hafnium(IV) nitride in R-3m, No. 166 by r²SCAN → relative energy vs. the I-43d polymorph -1.67 meV/atom